First-principles data

Within vdW-DF2, MgPb3Se6Sn2 in P3m1 is found to have a frequency of the lowest Γ-point optical mode (negative values denote imaginary frequencies) of -32.96 cm-1.
Within PET-OMat-S (machine-learned potential), LaLuSi2 in Amm2 is found to have a frequency of the lowest Γ-point optical mode (negative values denote imaginary frequencies) of 105.8 cm-1.
Within MACE-MPA-0 (machine-learned potential), GaMnNbRu in F-43m is found to have a frequency of the lowest Γ-point optical mode (negative values denote imaginary frequencies) of 207.5 cm-1.
Within HSE06+D3(BJ), C24H12B2N4S4 in P-1 (at 1.5 GPa) is found to have a frequency of the lowest Γ-point optical mode (negative values denote imaginary frequencies) of 41.73 cm-1.
Within r2SCAN meta-GGA, Sn3SeTe2 in P-3m1 (-1% uniaxial strain along [0001]) is found to have a frequency of the lowest Γ-point optical mode (negative values denote imaginary frequencies) of -56.37 cm-1.
Within r2SCAN meta-GGA, CdGaNi4Ti2 in P4/mmm (on the lattice of Ti2Ni4InGa) is found to have a frequency of the lowest Γ-point optical mode (negative values denote imaginary frequencies) of 80.10 cm-1.
N2PbZr in I-42d was studied in DFT (PBEsol), where its frequency of the lowest Γ-point optical mode (negative values denote imaginary frequencies) equals -112.6 cm-1.
Within r2SCAN+D3(BJ), C2O6S2Sb2 in C2/c (at 6 GPa) is found to have a frequency of the lowest Γ-point optical mode (negative values denote imaginary frequencies) of -60.55 cm-1.
Within DFT (PBEsol), Cs2HfO3 in Cmcm is found to have a frequency of the lowest Γ-point optical mode (negative values denote imaginary frequencies) of 36.71 cm-1, an orientationally averaged electronic relative permittivity ε_r,∞ of 3.598 and an orientationally averaged refractive index in the long-wavelength limit of 1.897.
C2GaNb4 in R-3m was studied in PET-MAD-S 1.6 (machine-learned potential), where its frequency of the lowest Γ-point optical mode (negative values denote imaginary frequencies) equals 57.40 cm-1.
Within MACE-MPA-0 (machine-learned potential), TaTiSi in P4/nmm is found to have a frequency of the lowest Γ-point optical mode (negative values denote imaginary frequencies) of 117.2 cm-1.
Ge3SeTe2 in P3m1 was studied in rev-vdW-DF2, where its frequency of the lowest Γ-point optical mode (negative values denote imaginary frequencies) equals 60.38 cm-1.
Within r2SCAN meta-GGA, CsPtO6I in P312 is found to have a frequency of the lowest Γ-point optical mode (negative values denote imaginary frequencies) of 51.55 cm-1.
Within PET-MAD-S 1.6 (machine-learned potential), AsCdInS in R3m is found to have a frequency of the lowest Γ-point optical mode (negative values denote imaginary frequencies) of 40.46 cm-1.
Within PET-OMat-S (machine-learned potential), Co2Cu3 in R-3m is found to have a frequency of the lowest Γ-point optical mode (negative values denote imaginary frequencies) of 68.72 cm-1.
NbSb6O12 in R-3 was studied in SevenNet-l3i5 (machine-learned potential), where its frequency of the lowest Γ-point optical mode (negative values denote imaginary frequencies) equals 58.07 cm-1.